Simulation summary

compound & space group & system & observed & method & remark & result \\
\hline
NaReS4 & I41/amd & - & - & SevenNet-0 (machine-learned potential) & doubtful: it relaxed to a cell whose proportions differ from the given one's by over 8% & lowest Γ-point phonon frequency excluding acoustic modes (imaginary reported as negative) -75.02 cm⁻¹ \\
wurtzite zinc selenide & P6$_3$mc, no. 186 & biaxial ε$_∥$ = -1.5%, (0001) plane & unstrained ZnSe (zincblende, F-43m): electron mass = 0.14 m_e (300 K) & DFT-PBE & - & conduction-band effective mass 0.10 m₀ \\
MoW$_3$O$_{12}$ & I4mm, no. 107 & +0.8% uniaxial strain parallel to [001] & - & DFT-PBEsol & doubtful & conduction-band effective mass 0.23 m₀ \\
α-tin & - & - & Debye temperature = 210 K (gray, calorimetric, low-temperature limit); Sn (I41/amd): longitudinal speed of sound = 3.32 km/s (298 K), transverse speed of sound = 1670 m/s (298 K, rolled); Sn (body-centred tetragonal, I41/amd): Knoop hardness = 0.069 GPa & GFN1-xTB (tight binding) & - & Vickers hardness (empirical model) 2.672 GPa; longitudinal acoustic velocity (polycrystalline average) 3.792 km s⁻¹; aggregate shear-wave velocity V$_S$ 1.758 km s⁻¹; Debye temperature (elastic) 181.2 K \\
orthorhombic mercury(II) oxide & - & - & - & PBE+D3 & - & conduction-band effective mass 1.12 m₀ \\
ZrZnY$_2$O$_6$ & P2$_1$/c, no. 14 & - & - & DFT-PBE & - & heat of formation -3.05 eV/atom \\
SnPtS2Se2 & P3m1 & - & - & PBE+D3(BJ) & - & heat of formation -0.43 eV/atom \\
CoNi3Ge2Si2 & Pm & - & - & DFT-r2SCAN & - & average DOS within approximately ±0.2 eV of the Fermi level 0.287 states/eV per atom \\
Zn2SeTe & P3m1 & - & - & DFT-PBEsol & - & lowest Γ-point phonon frequency excluding acoustic modes (imaginary reported as negative) 43.97 cm⁻¹ \\
AuNi$_4$La & P$\bar{6}$m2, no. 187 & - & - & DFT-PBEsol & - & magnetization M 0.16 μB/atom \\
Sn2GeSi5 & Cm & +1.6% uniaxial strain along [001] & - & DFT-PBE & - & elastic strain energy 1.711 meV/atom; longitudinal stress in uniaxial tension (+) or compression (−) 1.427 GPa \\
MgMn & Pm$\bar{3}$m, no. 221 & - & - & DFT (LDA) & not the ground state & magnetization M 1.60 μB/atom \\
GeSi$_3$ & P3m1, no. 156 & - & - & MACE-MPA-0 (machine-learned potential) & - & elastic stiffness coefficient c$_{44}$ 42.40 GPa \\
VTaS$_5$ & Pm, no. 6 & external pressure of 10 GPa & - & DFT (LDA) & - & V/N 15.5 A^3/atom \\
SnMnSe$_3$ & R3, no. 146 & -1% uniaxial strain parallel to [0001] & - & DFT-r2SCAN & - & average DOS within approximately ±0.2 eV of the Fermi level 0.428 states/eV per atom; spin polarization near E$_F$ 38.43 %; max. atomic spin moment m$_s$ 4.229 μB \\
ZrBa$_4$O$_6$ & R$\bar{3}$c, no. 167 & - & - & DFT-PBEsol & - & lattice constant a 10.34 Å; c-axis lattice parameter 12.86 Å; density ρ 6.168 g/cc; nearest-neighbor distance averaged over all atoms 2.357 Å \\
BaK$_2$Si$_4$ & Ima2, no. 46 & +0.8% uniaxial strain parallel to [010] & - & CHGNet 0.3.0 (machine-learned potential) & - & V/N 30.4 A^3/atom \\
Ti3C2Ge & P63/mmc & - & - & DFT-r2SCAN & - & average DOS within approximately ±0.4 eV of the Fermi level 0.298 states/eV per atom \\
AgCuSn2 & Pmm2 & - & - & LDA (VWN) & - & average DOS within approximately ±0.2 eV of the Fermi level 0.368 states/eV per atom; Fermi velocity averaged over the Fermi surface 9.184 10⁵ m/s \\
HfTiCN & R3m, no. 160 & +1.2% uniaxial strain parallel to [1$\bar{1}$00] & - & DFT-PBE & - & lattice constant a 3.183 Å; c-axis lattice parameter 15.37 Å; density ρ 9.391 g/cc; nearest-neighbor distance averaged over all atoms 2.209 Å; shortest center-to-vertex distance in the Ti coordination polyhedron 2.180 Å; longest Ti bond length in the first coordination shell 2.239 Å \\
TiZrGe & Cmcm & +1.2% biaxial strain in the (001) plane & - & RPBE & - & D(E$_F$) 1.339 states/eV per atom; elastic strain energy 3.919 meV/atom; avg. in-plane stress (+ = tension) 2.687 GPa \\
RhRu & C2, no. 5 & biaxial ε$_∥$ = +0.5%, (010) plane & - & DFT-r2SCAN & - & longest Ru bond length in the first coordination shell 2.728 Å; strain perpendicular to the (010) plane -0.337 % \\
Ni$_4$Pt$_2$FeMn & Pmm2, no. 25 & - & - & TPSS & - & average DOS within approximately ±0.2 eV of the Fermi level 0.631 states/eV per atom; spin polarization near E$_F$ -35.10 %; max. atomic spin moment m$_s$ 3.575 μB \\
W$_2$CaSrO$_8$ & I$\bar{4}$, no. 82 & external pressure of 15 GPa & - & DFT-PBE & - & V/N 12.3 A^3/atom \\